Computed values

crystal; symmetry; case; functional; remark; result
cubic CuNi₃S₄; #215; -; r2SCAN; without LO-TO splitting; top zone-centre optical mode 320 1/cm
rhombohedral TiBi₂ScO₆; #146; on the lattice of TiBi2FeO6; r2SCAN; -; "arithmetic mean of the Voigt and Reuss shear moduli 19.98 GPa; Young's modulus E in the Hill approximation 56.99 GPa; C11 201.3 GPa; C12 184.6 GPa; C13 90.66 GPa; C33 125.4 GPa"